Formula & System & Method & Remark & Result \\
\hline
Ta(NMe2)5 adsorbed on bare α-quartz SiO2(0001), closed by siloxane bridges & non-dissociative adsorption, θ = 0.70 nm⁻² & r²SCAN+rVV10 & - & shortest nonbonded H···O distance between adsorbate H and surface O 2.57 Å; largest Ta-N bond length change upon adsorption -0.062 Å \\
dicobalt hexacarbonyl tert-butylacetylene adsorbed on 4H-SiC(0001), with one OH on each top Si atom & non-dissociative adsorption, θ = 0.56 nm⁻² & r²SCAN+rVV10 & an idealized termination & shortest nonbonded H···O distance between adsorbate H and surface O 2.08 Å; largest-magnitude change in Co-Co bond length on adsorption (signed) 0.011 Å \\